First-principles data

- TiAs₂O₆ClF in P3: rVV10 (remark: doubtful: it relaxed to a cell whose proportions differ from the given one's by over 8%) bulk elastic modulus 20 GPa
- Ti2NbSn in Ama2: MACE-MPA-0 (machine-learned potential) bulk elastic modulus 121 GPa
- CuBSSe in I2₁2₁2₁: PET-MAD-S 1.6 (machine-learned potential) bulk elastic modulus 100 GPa
- RuCd₂ in I4/mcm: PET-OMat-S (machine-learned potential) bulk elastic modulus 81 GPa